## (010)-oriented ordered Hf<sub>0.5</sub>Zr<sub>1.5</sub>S<sub>3</sub> surface (C2/m), 5.3 Å film
PBEsol results
surface energy per unit area: 0.73 J/m2

## NbVC (Pnma), (010) surface, 8.9 Å film
r2SCAN results
surface energy per unit area: 3.12 J/m2

## (10-10)-oriented Ta<sub>4</sub>W<sub>2</sub>Mo<sub>3</sub> surface (P-3m1), 7.8 Å film
r2SCAN results
surface energy per unit area: 3.39 J/m2

## TiRhCoSn (F-43m), (110) surface, 4.4 Å film
PET-OMat-S (machine-learned potential) results
remark: not the ground state
surface energy per unit area: 1.27 J/m2